First-principles data

When PdAu (R-3m) (+2.25% biaxial strain in the (10-10) plane) is calculated with DFT-PBE, the calculated band gap is 0.00 eV.